Calculated properties

PBEsol gives Pd3PtZn2 (P4/mmm) a bulk modulus B_0 of 193 GPa.
PET-OMat-S+D3(BJ) (machine-learned potential) predicts that AgCuSc2Ba2Se6 (Pm) has a bulk modulus B_0 of 48 GPa.
r²SCAN predicts that IrCs4S4 (C2/m) (remark: not the ground state) has a bulk modulus B_0 of 16 GPa.
PET-OMat-S (machine-learned potential) predicts that TlLa2NaSe2S2 (P2/m) has a bulk modulus B_0 of 36 GPa.
PBEsol gives MoHfO5 (C2/c) (remark: doubtful: it relaxed to a cell whose proportions differ from the given one's by over 8%) a bulk modulus B_0 of 39 GPa.
PET-OMat-S (machine-learned potential) predicts that Hf3Mn2S8 (C2/m) has a bulk modulus B_0 of 56 GPa.
rVV10 predicts that MgGeF4 (P1) has a bulk modulus B_0 of 29 GPa.
rVV10 predicts that MoSeTe (Imm2) has a bulk modulus B_0 of 43 GPa.
SevenNet-0 (machine-learned potential) gives CuPtCo (P4mm) a bulk modulus B_0 of 178 GPa.
PET-OMat-S (machine-learned potential) gives Al2CuAsSe2 (F222) a bulk modulus B_0 of 65 GPa.
PET-OMAD-S+D3(BJ) (machine-learned potential) predicts that Al5InSb6 (P31m) has a bulk modulus B_0 of 54 GPa.
MACE-MPA-0 (machine-learned potential) gives Mn2BaPAs (I4mm) a bulk modulus B_0 of 80 GPa.